DFT results

4H-silicon carbide (P6_3mc), S dopant on a C site, 4H phase, 1×10²⁰ cm⁻³ neutral defects on C h sites by HSE06 (partly with r²SCAN force constants) + T-matrix and Boltzmann transport (remark: the same calculation in r2SCAN missed its lab check; from a small supercell, whose images affect the defect strongly) → average inverse relaxation time for phonon-defect scattering at 2 THz (force-constant change ΔK only) 0.11 ns⁻¹, average inverse relaxation time for phonon-defect scattering at 3 THz (force-constant change ΔK only) 0.64 ns⁻¹, average inverse relaxation time for phonon-defect scattering at 4 THz (force-constant change ΔK only) 2.4 ns⁻¹, average inverse relaxation time for phonon-defect scattering at 6 THz (force-constant change ΔK only) 20 ns⁻¹, average inverse relaxation time for phonon-defect scattering at 8 THz (force-constant change ΔK only) 100 ns⁻¹, average inverse relaxation time for phonon-defect scattering at 12 THz (force-constant change ΔK only) 94 ns⁻¹